Calculated properties

Task: estimate the PBE0-D3(BJ) result for the gas-phase reaction TiI4 + H2S → TiI3(SH) + HI (remark: not checked against measurements; the barrier from the reactants' complex may be much higher).
Answer: activation enthalpy at 298 K (one step, from separated reactants) 66.1 kJ/mol and activation entropy at 298 K and 1 bar (one step, from separated reactants) -130 J/(mol K)

Q: What does ωB97M-V//ωB97X-D3(BJ) give for the gas-phase protolysis MoH2Cp2 + CH3OH → MoH2(CH3O)Cp + CpH (remark: this method missed its lab check on activation energies)?
A: The activation enthalpy at 298 K (from separated reactants, singlet path) is 171.9 kJ/mol.